crystal, case, theory, remark, "d(F_ads–Ru_surf), shortest [Å]", F–H bond length in the adsorbate [Å]
HF adsorbed on Ru(0001) precovered with 11.8 F per nm², 1.02 nm² cell, rev-vdW-DF2, an adsorbed state may be short-lived, 2.11, 1.07